{"formula": "NiRhAl2", "sg": "Fm-3m", "xc": "DFT-PBEsol", "density of states within about 0.2 eV of the Fermi level [states/eV per atom]": 0.599, "mean Fermi velocity [10⁵ m/s]": 4.942}
{"formula": "TiMoCo", "sg": "Imm2", "case": "constrained to the WMoCo lattice", "xc": "DFT-r2SCAN", "density of states within about 0.2 eV of the Fermi level [states/eV per atom]": 1.052, "mean Fermi velocity [10⁵ m/s]": 2.451, "shear modulus (Hill average) [GPa]": 55.82, "Young's modulus (Hill average) [GPa]": 152.9, "Poisson's ratio (Hill average)": 0.369, "longitudinal speed of sound in a polycrystal [km/s]": 5.813}